SrSc4Pt5 (P4/mmm)
functional: r2SCAN
⟨q_Bader⟩(Sr): 1.31 e
⟨q_Bader⟩(Sc): 1.68 e
⟨q_Bader⟩(Pt): -1.61 e

CsRbNiI4 (P21/m)
functional: r2SCAN+U+rVV10
⟨q_Bader⟩(Cs): 0.84 e
⟨q_Bader⟩(Rb): 0.83 e
⟨q_Bader⟩(Ni): 0.74 e
⟨q_Bader⟩(I): -0.60 e